Computed values

At the DFT-PBEsol level, a neutral Ni antisite on the P site (NiP) in BaTiNiP$_{2}$ (space group I-4m2, no. 119) (25-atom supercell, referenced to the pure elements) shows an energy of formation of 3.2 eV. At the DFT-PBEsol level, the neutral Bi vacancy (VBi) in In$_{5}$Bi$_{2}$Te (space group Fmm2, no. 42) (32-atom supercell, referenced to the pure elements) shows an energy of formation of 0.7 eV.